Calculated properties

crystal, symmetry, case, theory, remark, result
low quartz (silicon dioxide), -, "pair made of a tin dopant on a silicon site and the oxygen self-interstitial (Sn(Si)–O(i)), charge +2, spin 1, about C1 symmetry, nucleus: O with 1 O at 1.22 Å and 1 Si at 1.92 Å, 1.22 Å from the atom with the most spin", r2SCAN on HSE06 geometries, in a test radical the isotropic part was over 25% off the all-electron value, ¹⁷O isotropic hyperfine coupling constant -55.9 MHz; ¹⁷O anisotropic HFCC A_aniso (A∥ = A_iso + 2A_aniso) 32.8 MHz
monoclinic hafnia, "P21/c, no. 14", "interstitial carbon atom (C(i)), charge +1, spin 1/2, about C1 symmetry, nucleus: O with 1 C at 1.42 Å and 3 Hf at 2.17 to 2.38 Å, 1.42 Å from the atom with the most spin", DFT-HSE06, -, ¹⁷O isotropic hyperfine coupling constant -17.9 MHz; ¹⁷O anisotropic HFCC A_aniso (A∥ = A_iso + 2A_aniso) -15.4 MHz; nuclear quadrupole coupling constant of ¹⁷O -6.97 MHz; nuclear quadrupole coupling asymmetry η 0.54; net unpaired spin inside the atomic Voronoi polyhedron 0.091 electrons; integrated s spin density inside the atomic PAW sphere 0.002 electrons
α-aluminum oxide, "R-3c, no. 167", "magnesium dopant on an aluminum site (MgAl), charge 0, spin 1/2, about C1 symmetry, nucleus: O with 3 Al at 1.87 to 2.05 Å and 1 Mg at 2.34 Å, with the most spin", PBEsol on HSE06 geometries, -, ¹⁷O isotropic hyperfine coupling constant -23.7 MHz; ¹⁷O anisotropic HFCC A_aniso (A∥ = A_iso + 2A_aniso) -70.9 MHz; nuclear quadrupole coupling constant of ¹⁷O -6.69 MHz; net unpaired spin inside the atomic Voronoi polyhedron 0.460 electrons
monoclinic zirconium dioxide, "P21/c, no. 14", "interstitial nitrogen atom (N(i)), charge -2, spin 1/2, about C1 symmetry, nucleus: O with 3 Zr at 2.04 to 2.15 Å, 2.51 Å from the atom with the most spin", PBEsol on HSE06 geometries, this charge is never the stable one, ¹⁷O isotropic hyperfine coupling constant -9.36 MHz; ¹⁷O anisotropic HFCC A_aniso (A∥ = A_iso + 2A_aniso) -8.43 MHz; net unpaired spin inside the atomic Voronoi polyhedron 0.053 electrons
tetragonal SrTiO3, I4/mcm, "vacancy of Ti, charge -3, spin 1/2, about C1 symmetry, nucleus: O with 2 Ti at 1.88 to 2.05 Å and 2 Sr at 2.58 to 2.60 Å, 2.79 Å from the atom with the most spin", r2SCAN on HSE06 geometries, this charge is never the stable one; some of the distortion may be the host's own; in a test radical the isotropic part was over 25% off the all-electron value, ¹⁷O isotropic hyperfine coupling constant -3.25 MHz; ¹⁷O anisotropic HFCC A_aniso (A∥ = A_iso + 2A_aniso) -3.68 MHz
beta-Ga2O3, C2/m, "C on O's site next to C on O's site, charge -1, spin 1/2, on the O site with 3 Ga at a mean 1.87 Å and the O site with 3 Ga at a mean 1.87 Å, about C2h symmetry, nucleus: O with 4 Ga at 1.86 to 2.25 Å, 2.8 Å from the atom with the most spin, mean of 4 alike", DFT-HSE06, -, ¹⁷O isotropic hyperfine coupling constant 1.68 MHz; ¹⁷O anisotropic HFCC A_aniso (A∥ = A_iso + 2A_aniso) -1.33 MHz; nuclear quadrupole coupling constant of ¹⁷O 3.23 MHz; nuclear quadrupole coupling asymmetry η 0.45; net unpaired spin inside the atomic Voronoi polyhedron 0.006 electrons; local p-channel spin population (PAW-sphere projection) 0.005 electrons
disilicon dinitride oxide (Si2N2O), "Cmc21, no. 36", "pair made of a boron dopant on a silicon site and an oxygen monovacancy (BSi–VO), charge 0, spin 1/2, about C1 symmetry, nucleus: O with 2 Si at 1.62 Å, 3.78 Å from the atom with the most spin", DD-PBE0 on HSE06 geometries, -, ¹⁷O isotropic hyperfine coupling constant -5.04 MHz; ¹⁷O anisotropic HFCC A_aniso (A∥ = A_iso + 2A_aniso) -0.45 MHz; nuclear quadrupole coupling constant of ¹⁷O -5.38 MHz; net unpaired spin inside the atomic Voronoi polyhedron 0.003 electrons
anatase titania, "I41/amd, no. 141", "iron dopant on a titanium site (FeTi), charge 0, spin 2, about D2d symmetry, nucleus: O with 1 Fe at 1.83 Å and 2 Ti at 2.01 Å, 1.83 Å from the atom with the most spin, mean of 2 alike", DFT-HSE06, -, ¹⁷O isotropic hyperfine coupling constant -4.80 MHz; ¹⁷O anisotropic HFCC A_aniso (A∥ = A_iso + 2A_aniso) 5.39 MHz; nuclear quadrupole coupling constant of ¹⁷O -4.81 MHz; nuclear quadrupole coupling asymmetry η 0.57; net unpaired spin inside the atomic Voronoi polyhedron -0.002 electrons; integrated s spin density inside the atomic PAW sphere 0.002 electrons
wurtzite ZnO, P63mc, "Cu on Zn's site next to N on O's site, charge 0, spin 1, about C1 symmetry, nucleus: O with 3 Zn at 1.97 to 1.98 Å and 1 Cu at 1.98 Å, 1.98 Å from the atom with the most spin", DFT-HSE06, -, ¹⁷O isotropic hyperfine coupling constant -11.3 MHz; ¹⁷O anisotropic HFCC A_aniso (A∥ = A_iso + 2A_aniso) -5.63 MHz; nuclear quadrupole coupling constant of ¹⁷O -0.67 MHz; nuclear quadrupole coupling asymmetry η 0.31; net unpaired spin inside the atomic Voronoi polyhedron 0.074 electrons; integrated s spin density inside the atomic PAW sphere 0.003 electrons
ordered Hf0.5Zr0.5O2, "Pc, no. 7", "antimony dopant on a hafnium site (SbHf), polar orthorhombic phase, Hf and Zr in alternate (001) planes, charge -2, spin 1/2, about C1 symmetry, nucleus: O with 2 Zr at 2.11 to 2.16 Å, 1 Hf at 2.19 Å and 1 Sb at 2.36 Å, 5.43 Å from the atom with the most spin", DFT-HSE06, "this charge is never the stable one; a lower, rearranged state exists", ¹⁷O isotropic hyperfine coupling constant -10.1 MHz; ¹⁷O anisotropic HFCC A_aniso (A∥ = A_iso + 2A_aniso) -0.61 MHz; nuclear quadrupole coupling constant of ¹⁷O -0.84 MHz; nuclear quadrupole coupling asymmetry η 0.34; net unpaired spin inside the atomic Voronoi polyhedron 0.007 electrons; integrated s spin density inside the atomic PAW sphere 0.001 electrons
InGaZnO4, P2/m, "Mn on Ga's site, Ga and Zn ordered in rows, charge +2, spin 1, about Cs symmetry, nucleus: O with 1 Mn at 1.73 Å, 1 Ga at 2.04 Å and 1 Zn at 2.14 Å, 1.73 Å from the atom with the most spin, mean of 2 alike", DFT-HSE06, -, ¹⁷O isotropic hyperfine coupling constant -4.29 MHz; ¹⁷O anisotropic HFCC A_aniso (A∥ = A_iso + 2A_aniso) -10.2 MHz; nuclear quadrupole coupling constant of ¹⁷O 7.29 MHz; nuclear quadrupole coupling asymmetry η 0.65; net unpaired spin inside the atomic Voronoi polyhedron -0.003 electrons; local p-channel spin population (PAW-sphere projection) -0.015 electrons